Calculated properties

crystal	space group	functional	remark	E − E(Fm-3m) [meV/atom]
S2 Zr1	P42/nmc, No. 137	SCAN	doubtful: it includes the strain energy of another functional's geometry	-64.07
Nb1 O6 Pb2 Zr1	R3m, No. 160	TPSS	doubtful: it includes the strain energy of another functional's geometry	-9.60